DFT results

| Crystal | Space group | Method | Remark | me* [m_0] |
|---|---|---|---|---|
| Ge3SnTi2O9 | P4/mmm | LAK | - | 0.32 |
| LuYO3 | P3m1 | r2SCAN meta-GGA | - | 0.80 |
| B4AlSbAs4 | Cm | WC | doubtful | 0.52 |
| InGaAl2O6 | R3 | revPBE | - | 0.28 |